DFT results

rhombohedral ordered Mg0.5Zn0.5S0.75Se0.25 (space group R3m); mBJ; mean electron effective mass 0.29 electron masses
Ga3AlTeSe3 (space group P3m1), at 2 GPa; r²SCAN+D3(BJ); mean electron effective mass 0.42 electron masses
orthorhombic Y3GaO6 (space group Cmc2_1), (001) in-plane biaxial strain of +1%; DFT (r2SCAN); mean electron effective mass 0.48 electron masses
orthorhombic Fr3KBr4 (space group Cmmm), [010] axis strained uniaxially by +1.5%; hybrid DFT (HSE06); mean electron effective mass 0.36 electron masses
monoclinic Cd3Zn3S2Se4 (space group Pm); DFT (r2SCAN); mean electron effective mass 0.13 electron masses
monoclinic C5FeO5 (space group C2/c), under biaxial strain of +2.4% in the (100) plane, other dimensions fixed; rVV10; mean electron effective mass 4.92 electron masses
tetragonal VNbO5 (space group P4/nmm), +1.5% [100] uniaxial strain, lateral dimensions fixed; rev-vdW-DF2 (remark: doubtful); mean electron effective mass 1.47 electron masses
Li14P2N6O3 (space group P-3); DFT (r2SCAN) (remark: doubtful); mean electron effective mass 0.69 electron masses